First-principles data

Formula	Symmetry	Functional	Result	expt.
Sr10AgO2(PO4)6	P-3, trigonal	DFT-HSE06	calculated band gap 1.43 eV	-
NaSn2I3Br2	Cmcm, orthorhombic	DFT-r2SCAN	shear modulus 5 GPa; Young's modulus 13 GPa	-
Cs4Ta3VN8	P-4	the study of doping limits (r2SCAN, against HSE06's band edges)	n-type doping limit below the conduction-band bottom -0.31 eV	-
NiAs-type magnesium selenide	-	DFT-r2SCAN	formation energy -1.45 eV per atom	MgSe (NaCl type (B1), Fm-3m): formation enthalpy -272 kJ/mol (298 K)
Ir3ZnGa2	P-3m1, trigonal	DFT-r2SCAN	formation energy -0.44 eV per atom	-
Pd5RhTe4	C2, monoclinic	DFT-PBEsol	shear modulus 34 GPa; Young's modulus 93 GPa	-
MgMn2Rh4Hg2H	I4/mmm, tetragonal	DFT-r2SCAN	volume 14.5 Å³ per atom	-
Ca8PbSn3O16	P2/m, monoclinic	DFT-r2SCAN	shear modulus 68 GPa; Young's modulus 173 GPa	-